orthorhombic Ra4Ba2Hf5TiO18 (space group Amm2) | DD-r2SCANH with spin-orbit coupling | excess of the smallest direct bandgap over the fundamental bandgap at the DD-r2SCANH level 0.03 eV
monoclinic scandium oxide (Sc2O3) (space group C2/m) | DD-r2SCANH | excess of the smallest direct bandgap over the fundamental bandgap at the DD-r2SCANH level 0.18 eV
tetragonal ZnGa2GeP4 (space group I-42m) | DD-r2SCANH with spin-orbit coupling | excess of the smallest direct bandgap over the fundamental bandgap at the DD-r2SCANH level 0.16 eV
Ca3Ga2Si3O12 garnet | DD-r2SCANH with spin-orbit coupling | excess of the smallest direct bandgap over the fundamental bandgap at the DD-r2SCANH level 0.00 eV